Simulation summary

In₂GaAlO₆ (P-6m2)
functional: LDA
hole conductivity effective mass (directional harmonic mean): 1.808 m₀

InAlGa2O6 (Cm)
functional: SCAN
hole conductivity effective mass (directional harmonic mean): 1.507 m₀